Simulation summary

Q: What does LAK ΔSCF on r²SCAN geometries give for a metal with a share of the trapped electrons at an O vacancy (charge 0) in amorphous GaZnO_x (Ga/Zn = 1/1) (remark: not checked against measurements; a learned potential made the glass)?
A: The Ga 2p binding energy minus its mean value in the defect-free film (averaged over 10 Ga sites) is -0.45 eV, the lowest Ga 2p binding energy shift among 10 Ga sites with respect to the Ga average in the defect-free film is -0.67 eV, the Ga 2p core-level binding energy shift relative to the Ga average in the defect-free film (maximum over 10 sites where the atom is Ga) is -0.13 eV, the intersite spread in the chemical shift of the Ga 2p photoelectron binding energy (1σ, restricted to the 10 sites where that atom is Ga) is 0.17 eV, the Zn 2p binding energy minus its mean value in the defect-free film (averaged over 5 Zn sites) is 0.07 eV and the lowest Zn 2p binding energy shift among 5 Zn sites with respect to the Zn average in the defect-free film is -0.27 eV.